Sc₃Ni₂Si (Cmcm) by r2SCAN => magnetic moment per atom 0.00 Bohr magnetons per atom
ZrVSi (I4/mmm) by PBE => magnetic moment per atom 0.00 Bohr magnetons per atom
ZrZnAl₂ (P4₂/mmc) by r2SCAN => magnetic moment per atom 0.00 Bohr magnetons per atom
NiRuAs (P4/nmm) by r2SCAN => magnetic moment per atom 0.30 Bohr magnetons per atom
MgMnS3 (Fddd) by r2SCAN+rVV10 => magnetic moment per atom 0.00 Bohr magnetons per atom
NaBa2Te3 (C2/m) by r2SCAN+rVV10 => magnetic moment per atom 0.00 Bohr magnetons per atom
V₃OsB₄ (Pmm2) by PBE => magnetic moment per atom 0.00 Bohr magnetons per atom
GdGa2 (P6/mmm) by PBE => magnetic moment per atom 0.00 Bohr magnetons per atom
SrMnF₆ (R3̄m) by r2SCAN+U => magnetic moment per atom 0.38 Bohr magnetons per atom
Ti₃VNi₃ (P6̄m2) by r2SCAN => magnetic moment per atom 0.00 Bohr magnetons per atom
Li₂VIO₇ (P1̄) by r2SCAN+U => magnetic moment per atom 0.00 Bohr magnetons per atom
Mn₃WO₆ (R3) by PBE => magnetic moment per atom 0.00 Bohr magnetons per atom
NpNi₄Si (Cmmm) by r2SCAN (remark: the magnetic order is undecided) => magnetic moment per atom 0.57 Bohr magnetons per atom
Ca₃Zn₂P₂H₄ (I4/mmm) by PBE => magnetic moment per atom 0.00 Bohr magnetons per atom
MgIrO₄ (I4₁md) by r2SCAN => magnetic moment per atom 0.00 Bohr magnetons per atom
Li₃MgCuN₂ (Imma) by HSE06 => magnetic moment per atom 0.00 Bohr magnetons per atom
KVO₃ (Cmcm) by r2SCAN+U => magnetic moment per atom 0.00 Bohr magnetons per atom
Sc₃FeC₄ (Immm) by r2SCAN => magnetic moment per atom 0.06 Bohr magnetons per atom
Na₂W₅O₁₆ (Fmm2) by r2SCAN => magnetic moment per atom 0.00 Bohr magnetons per atom
Sr₂BiI (R3̄m) by PBE => magnetic moment per atom 0.00 Bohr magnetons per atom
Ni₂ScSbO₆ (R3) by r2SCAN => magnetic moment per atom 0.00 Bohr magnetons per atom
Mn4AsBr5 (P1) by r2SCAN+U => magnetic moment per atom 0.00 Bohr magnetons per atom
Zr₃Pt₄Ge₄ (Immm) by r2SCAN => magnetic moment per atom 0.00 Bohr magnetons per atom
BaPt4Ge12 (Im-3) by r2SCAN => magnetic moment per atom 0.00 Bohr magnetons per atom
K2NaAlH6 (Fm-3m) by r2SCAN => magnetic moment per atom 0.00 Bohr magnetons per atom
Li₄SiS₄ (C2/c) by r2SCAN => magnetic moment per atom 0.00 Bohr magnetons per atom
BaCa3Se4 (P-6m2) by r2SCAN => magnetic moment per atom 0.00 Bohr magnetons per atom
ZnMn₄O₅ (R3m) by r2SCAN+U => magnetic moment per atom 0.00 Bohr magnetons per atom
Gd₈C₈Br₃ (Pmm2) by r2SCAN (remark: the magnetic order is undecided) => magnetic moment per atom 0.00 Bohr magnetons per atom
Cs2NaMoF6 (Fm-3m) by r2SCANh => magnetic moment per atom 0.00 Bohr magnetons per atom
Rb₃OCl (Pnma) by PBE => magnetic moment per atom 0.00 Bohr magnetons per atom
NiF₃ (P1̄) by r2SCAN+U => magnetic moment per atom 0.25 Bohr magnetons per atom